First-principles data

Q: What does DD-r2SCAN give for Mg on Si's site next to Si on N's site in beta-Si3N4 (P63/m) (on the N site with 3 Si neighbours at a mean 1.74 Å, net spin 1 μB at charge +2 and 0 μB at charge +1, in a metastable form at charge +1) (remark: it has rearranged away from the named sites; a lower electronic state was found; such values missed their lab check)?
A: The Franck–Condon shift dFC in charge state +2, from the geometry of charge state +1 is 0.98 eV, the Huang-Rhys parameter for charge state +2, from the relaxed geometry of charge state +1 is 27, the effective phonon frequency ħΩ for charge state +2 in the +2/+1 configuration coordinate diagram is 31 meV, the Franck–Condon shift dFC in charge state +1, from the geometry of charge state +2 is 0.94 eV, the Huang-Rhys parameter for charge state +1, from the relaxed geometry of charge state +2 is 21 and the effective phonon frequency ħΩ for charge state +1 in the +2/+1 configuration coordinate diagram is 37 meV.

Task: estimate the rev-vdW-DF2 result for the reaction Rh(CH2CHCH2)(CO)2* + H* → Rh(CO)2* + CH3CHCH2* on Rh(211) precovered with 11.2 H per nm² (1.07 nm² cell) (remark: the layer rearranges into a higher form than its reference, and a lower one may exist; the barrier may be too low, as DFT didn't follow the whole path; DFT didn't follow the whole path).
Answer: r(Rh···C) of the scissile bond in the transition structure 2.14 angstrom, C–H distance in the transition state, forming bond 1.50 angstrom, magnitude of the imaginary frequency at the transition state in the rigid-slab approximation 842 cm-1, net Bader charge of the adsorbate at the transition state -0.12 e and zero-point energy contribution to the forward activation barrier -0.02 eV

Task: estimate the r2SCAN+rVV10//rev-vdW-DF2 result for SiHI₂ adsorbed on the Si-terminated (111) face of CoSi₂ after preadsorption of 1.8 PF₃ species per nm² (supercell area of 1.12 nm²) (remark: the same calculation in rev-vdW-DF2 missed its lab check on clean surfaces).
Answer: E_f [HI(g)/SiH₄(g)/H₂(g) reference] -2.91 eV

Task: estimate the HSE result for O vacancy with added S near the amorphous Al₂O₃/amorphous InGaZnO₄ interface (5.1 Å into the a-Al₂O₃ from interface 1) (remark: one site in one model; one charge is only metastable; the glass itself may hold the carrier; the passivant doesn't stay bonded at the defect; the defect moves or rebonds away from this site; includes a wider rearrangement of the stack; this method missed its lab check).
Answer: defect level (+5/+4) above EV of a-InGaZnO₄ 0.08 eV